Sr2SnTe4 (Ama2) / r²SCAN+rVV10 / elastic constant (C11) 40.8 GPa / elastic constant (C12) 12.7 GPa / elastic constant (C13) 22.2 GPa / elastic constant (C22) 33.9 GPa / elastic constant (C23) 15.4 GPa / elastic constant (C33) 56.2 GPa
NH4B3H8 (Cmcm) / r²SCAN+rVV10 / hole mass (along c) 1.5 m_e / hole mass (along a) 2.1 m_e / hole mass (along b) 7.3 m_e
Ca2CoF6 (P21/c) / r²SCAN+U / net magnetic moment 0.33 μB per atom
LaMg3Ni (P21/m) / DFT (r2SCAN) / elastic constant (C46) 11.2 GPa
Cu5InSi (P4/mmm) / DFT (r2SCAN) / width of hyperbolic range 0.00 eV / mean interband ε2 from 800 to 2500 nm 18
Ag3Sn2GeTe6 (C2/m) / r²SCAN+rVV10 / plasma frequency 3.96 eV / rms Fermi velocity 8.29 ×10⁵ m/s / resistivity times mean free path 27.3 ×10⁻¹⁶ Ω m² / lowest plasma frequency 3.38 eV / highest plasma frequency 4.38 eV / resistivity times mean free path along best axis 22.9 ×10⁻¹⁶ Ω m²
Fe2N (P-1) / DFT (r2SCAN) / formation energy -0.02 eV per atom [experiment: Fe2N (phase not stated): formation enthalpy -3.8 kJ/mol (298 K)]
RbTlSe5 (Cm) / r²SCAN+rVV10 / elastic constant (C46) -6.3 GPa
BeFeGe2O6 (C2/c) / r²SCAN+U / electron density of states mass 0.41 m_e / effective density of conduction states at 300 K 6.5e+18 per cm³ / distance to the next conduction band of its spin 1.12 eV / hole density of states mass 18 m_e / effective density of valence states at 300 K 1.9e+21 per cm³ / distance to the next valence band of its spin 1.16 eV
ThCu4Au (F-43m) / DFT (r2SCAN) / volume 15.6 Å³ per atom
ScTiIr (Pnma) / DFT (r2SCAN) / mean Bader charge (Sc) 1.56 e / mean Bader charge (Ti) 1.29 e / mean Bader charge (Ir) -2.86 e
CuNiPdSe4 (Imma) / hybrid DFT (HSE06) / sizes of the largest moments within atomic spheres (Ni) 1.22 μB